DFT results

According to r2SCAN meta-GGA, the (100) surface of τ-boride Ni20AlB14 (top layer B, then 4 B) has a surface energy per unit area of 1.90 J m-2.
At the r2SCAN meta-GGA level, the (310) surface of Bi12SiO20 (space group I23) (top layer Bi (out of Bi2O3), then a half layer of O, 3 O, a half layer of O, O, BiO3 (out of Bi2O3) and Bi2O) shows a surface energy per unit area of 0.57 J m-2.